Within optB86b-vdW, a 3-layer stack of BN in Ab Ca Ac stacking (site order: bottom to top, uppercase = anion) (remark: not checked against measurements) is found to have an atom-averaged electrostatic potential of layer 2 minus that of layer 1 (counting from the bottom) of -115.7 mV and an atom-averaged electrostatic potential of layer 3 minus that of layer 2 (counting from the bottom) of -25.0 mV.

Within LDA, a 5-layer stack of WSe2 in AbA BcB CbC BcB CaC stacking (site order: bottom to top, uppercase = anion) (remark: not checked against measurements) is found to have an atom-averaged electrostatic potential of layer 2 minus that of layer 1 (counting from the bottom) of -50.7 mV, an atom-averaged electrostatic potential of layer 3 minus that of layer 2 (counting from the bottom) of -1.5 mV, an atom-averaged electrostatic potential of layer 4 minus that of layer 3 (counting from the bottom) of -1.0 mV and an atom-averaged electrostatic potential of layer 5 minus that of layer 4 (counting from the bottom) of -76.6 mV.